ωB97M-V//ωB97X-D3(BJ) gives F⁺ loss from the rearranged gas-phase CF$_{2}$ICF$_{2}$I⁺ ion to give CF$_{2}$ICFI (parent molecule: tetrafluoro-1,2-diiodoethane) (remark: not checked against measurements) a dissociation energy at 0 K of 12.74 eV.